Computed values

| crystal | symmetry | method | remark | computed VBM–CBM gap [eV] | measured |
|---|---|---|---|---|---|
| rhombohedral Cd4 Hg1 S5 | R3m | HSE06+D3 | - | 1.58 | - |
| HgCdIn6Ge6Sb2O28 | R-3m | r²SCAN | - | 1.23 | - |
| cubic B6 Cd1 O10 | P2$_1$3 | HSE06 | - | 6.01 | - |
| Cu2GeO3 | Cc | HSE06 | - | 1.68 | - |
| rhombohedral Ac1 Na1 Se2 | R$\bar{3}$m | PBE0 | - | 3.84 | - |
| orthorhombic Hf1 N2 Ti2 | Immm | r²SCAN | - | 0.00 | - |
| orthorhombic Ac1 O4 Ta1 | Cmc2$_1$ | HSE06 | - | 4.87 | - |
| trigonal Ag5 Br6 Li1 | P3m1 | DD-RSH-CAM with spin-orbit coupling | - | 3.64 | - |
| orthorhombic Cd1 Hg8 Pb1 Rb4 S16 Tl2 | F222 | r²SCAN | - | 1.15 | - |
| hexagonal Ba1 La2 O4 | P6$_3$mc | r2SCAN+rVV10 | - | 3.31 | - |
| La3NbO7 | Cmcm | HSE06 | - | 4.46 | La3NbO7 (phase not stated): band gap 3.9 eV (powder) |
| triclinic Al3 Ba1 Li1 N4 | P$\bar{1}$ | HSE06 | - | 3.67 | - |
| monoclinic Pr3 Sb1 Se3 | C2 | HSE06 | 4f levels left out | 0.76 | - |
| BaGa2Te4 | I422 | G0W0 with spin-orbit coupling | - | 1.28 | - |
| hexagonal As2 Cu1 Li1 Sr2 | P$\bar{6}$m2 | r2SCAN+rVV10 | - | 0.87 | - |
| rhombohedral Ga8 La7 O24 Y1 | R32 | HSE06 | - | 5.53 | - |
| HfTeSe | C2/m | r2SCAN+rVV10 | - | 0.07 | - |
| monoclinic Co1 Ir3 Tc6 | P2$_1$/m | r²SCAN | - | 0.00 | - |
| Na3CuCdMo3O12 | Ia-3 | r²SCAN | - | 1.31 | - |
| monoclinic Nb2 O14 Ti3 W1 | P2$_1$/m | HSE06 | - | 2.69 | - |
| monoclinic Ce2 O6 Sr3 | C2/m | r²SCAN | - | 0.46 | - |
| rhombohedral Ge9 Si8 | R$\bar{3}$m | HSE06 | - | 1.59 | - |
| orthorhombic Cs1 Sc1 Se3 Zn1 | Cmcm | HSE06 | - | 2.68 | - |
| trigonal Co2 Ni6 O9 | P$\bar{3}$1m | HSE06 | - | 3.87 | - |